Computed values

DFT-r2SCAN gives tetragonal Zr4CdGa in I422 a density of states within about 0.2 eV of the Fermi level of 1.049 states/eV per atom.
optPBE-vdW gives tetragonal MgLaGe2 in P4/mmm an energy of formation of -0.5 eV per atom.
DFT-HSE06 gives tetragonal MoNbAl2 in P4/mmm (on the lattice of TiNbAl2) a calculated band gap of 0.0 eV.
MACE-MPA-0 (machine-learned potential) gives tetragonal TaAg2Al3 in P4mm (remark: doubtful: the cell is unstable against strain in DFT) a bulk modulus of 110 GPa.
evGW0@r2SCAN predicts that tetragonal Li2HgTe2 in I4/mmm has a calculated smallest direct gap of 1.785 eV and a median energy of the optical transitions of 5.723 eV.
DFT-r2SCAN gives tetragonal LaCu2Zn2 in I4/mmm (+1% biaxial strain in the (110) plane) a density of states within about 0.2 eV of the Fermi level of 0.636 states/eV per atom, an energy relative to the unstrained cell of 0.392 meV/atom and a mean in-plane stress, positive in tension of 0.341 GPa.
DFT-PBEsol gives BaCaAs2 in P-6m2 (remark: without LO-TO splitting) a top optical phonon of 223 cm⁻¹.
DFT-r2SCAN predicts that NaRb2N in C2 has a calculated band gap of 0.0 eV.
rigid-ion Morse (force field) gives ZnSnO3 in Amm2 a volume of 17 Å³ per atom.
MACE-MPA-0 (machine-learned potential) predicts that monoclinic Ca2MgN2 in C2/m (remark: without LO-TO splitting) has a top optical phonon of 523 cm⁻¹.
HSE12 predicts that orthorhombic TaRh2 in Cmmm has a density of states within about 0.2 eV of the Fermi level of 0.275 states/eV per atom.
DFT-r2SCAN predicts that orthorhombic MoNi in Pmma has an energy of formation of 0.0 eV per atom.
DFT-r2SCAN gives tetragonal Zr5GeTa2C2 in I4/mmm a density of states within about 0.4 eV of the Fermi level of 0.739 states/eV per atom and a highest zone-centre vibration of the computed cell of 583.0 cm⁻¹.
DFT-PBEsol gives tetragonal Zr2Ti2GeSi in P4mm (+2% biaxial strain in the (001) plane) a volume of 18 Å³ per atom.
DD-RSH-CAM+SOC predicts that BeZn3Te4 in P-4m2 has a calculated smallest direct gap of 2.676 eV.
HISS predicts that tetragonal Be2CuAlTe4 in I-42m (at 3 GPa) has a volume of 24 Å³ per atom.